Computed values

Calculations on gaseous MnCp(CO)2(PH3) (name: dicarbonyl(cyclopentadienyl)(phosphine)manganese) with ωB97M-V//ωB97X-D3(BJ) yield a Mn 3d component of the MO hosting the attached electron after dissociation of the anion of 38 %, a C 2p component of the MO hosting the attached electron after dissociation of the anion of 36 %, an O 2p component of the MO hosting the attached electron after dissociation of the anion of 20 %, an excess-electron MO character beyond the occupied free-atom AO shells in the dissociated anion of 4 % and a √⟨r²⟩ for the orbital holding the added electron in the fragmented anion of 1.9 Å.